DFT results

- amorphous In-Ga-Zn oxide (In:Ga:Zn = 4:2:3), O atom (bonded to 3 In and 1 Zn; to 2 In and 1 Zn without the defect; 3.58 Å from the defect) at an O vacancy (charge 0; the missing O was bonded to 3 In and 1 Zn; nearest metals Zn at 1.8 Å, In at 2.1 Å, In at 2.6 Å, In at 2.7 Å and Ga at 3.1 Å): r²SCAN (remark: such values missed their lab check; a learned potential made the glass) quadrupole coupling C_Q of ¹⁷O -2.12 MHz, field-gradient asymmetry η 0.15
- non-crystalline InGaZnO4, O atom (bonded to 1 In and 2 Ga; 3.99 Å from the defect) at interstitial H (charge -1; as H on metal; nearest metals Zn at 1.6 Å, In at 2.1 Å, Zn at 2.8 Å, In at 3.0 Å and Ga at 3.3 Å): LAK on r2SCAN geometries (remark: such values missed their lab check; a learned potential made the glass; usually not the lowest form at this charge) quadrupole coupling C_Q of ¹⁷O 4.69 MHz
- amorphous multicomponent oxide with In, Ga and Zn cations in a mole ratio of 2:3:1, O atom (bonded to 1 In and 2 Ga; 3.11 Å from the defect) at interstitial H (charge +1; as a hydroxyl; nearest metals Ga at 2.6 Å, In at 2.6 Å, Ga at 2.7 Å, In at 2.8 Å and In at 3.0 Å): HSE06 on r2SCAN geometries (remark: such values missed their lab check; a learned potential made the glass) quadrupole coupling C_Q of ¹⁷O 5.29 MHz
- amorphous multicomponent oxide with In, Ga and Zn cations in a mole ratio of 1:1:2, O atom (bonded to 1 In and 2 Ga; 2.61 Å from the defect) at an O vacancy (charge 0; the missing O was bonded to 2 Ga and 1 Zn; nearest metals Ga at 1.4 Å, Ga at 1.4 Å, Zn at 2.1 Å, In at 3.1 Å and Zn at 3.2 Å): HSE06 on r2SCAN geometries (remark: such values missed their lab check; a learned potential made the glass) quadrupole coupling C_Q of ¹⁷O 6.29 MHz
- amorphous multicomponent oxide with In, Ga and Zn cations in a mole ratio of 2:1:2, O atom (bonded to 1 In, 1 Ga and 1 Zn; 3.58 Å from the defect) at interstitial H (charge -1; as H on metal; nearest metals Ga at 1.6 Å, Ga at 2.1 Å, Zn at 2.9 Å, Ga at 3.2 Å and Ga at 3.2 Å): LAK on r2SCAN geometries (remark: such values missed their lab check; a learned potential made the glass; usually not the lowest form at this charge) quadrupole coupling C_Q of ¹⁷O 4.29 MHz
- non-crystalline In2O3, O atom (bonded to 4 In; 2.68 Å from the defect) at interstitial H (charge -1; as H on metal; nearest metals In at 1.8 Å, In at 2.3 Å, In at 2.5 Å, In at 2.5 Å and In at 3.2 Å): r²SCAN (remark: such values missed their lab check; a learned potential made the glass; usually not the lowest form at this charge) quadrupole coupling C_Q of ¹⁷O -1.67 MHz, field-gradient asymmetry η 0.42
- amorphous In-Ga oxide (In:Ga = 3:1), O atom (bonded to 2 In and 1 Ga at 1.83 to 2.16 Å) (the higher in coupling of 2 such), defect-free, quenched sample 4: r2SCAN with semicore states (remark: such values missed their lab check; a learned potential made the glass) quadrupole coupling C_Q of ¹⁷O 5.62 MHz
- amorphous In-Ga-Zn oxide (In:Ga:Zn = 1:3:2), O atom (bonded to 2 Ga and 1 Zn; 3.84 Å from the defect) at interstitial H (charge -1; as H on metal; nearest metals Zn at 1.8 Å, In at 1.8 Å, Ga at 2.6 Å, Zn at 2.9 Å and Zn at 3.0 Å): LAK on r2SCAN geometries (remark: such values missed their lab check; a learned potential made the glass; usually not the lowest form at this charge) quadrupole coupling C_Q of ¹⁷O 5.17 MHz